Simulation summary

r²SCAN+rVV10 run on Ca2AuBi (space group P4/mmm, no. 123) finished: average Bader volume of Ca = 14.6 Å^3, average Bader volume of Au = 36.1 Å^3, average Bader volume of Bi = 41.3 Å^3
DFT (r2SCAN) run on Mg2RhAu3 (space group Pm, no. 6) finished: average Bader volume of Mg = 5.6 Å^3, average Bader volume of Rh = 20.6 Å^3, average Bader volume of Au = 22.8 Å^3
DFT (r2SCAN) run on Eu2SiN3 (space group Cmce, no. 64) finished: average Bader volume of Eu = 16.8 Å^3, average Bader volume of Si = 3.2 Å^3, average Bader volume of N = 15.6 Å^3
DFT (r2SCAN) run on Mg2Au6ZnAl (space group P-1) finished: average Bader volume of Mg = 5.5 Å^3, average Bader volume of Au = 22.8 Å^3, average Bader volume of Zn = 14.0 Å^3, average Bader volume of Al = 7.5 Å^3